Formula & Space group & Functional & Density of states within about 0.2 eV of the Fermi level [states/eV per atom] & Mean Fermi velocity [10⁵ m/s] \\
\hline
WCu & P4/mmm, no. 123 & DFT (r2SCAN) & 0.791 & 4.871 \\